First-principles data

Calculations on RbAgIrF6 (C2) with r2SCAN yield a Curie temperature of 3.4 K, a mean-field ordering temperature of 5.8 K, a Weiss constant θ of 5.8 K, a magnon band width of 6.0 meV, a spin-wave stiffness constant D of 8.9 meV Å² and an exchange stiffness coefficient of 0.02 pJ/m.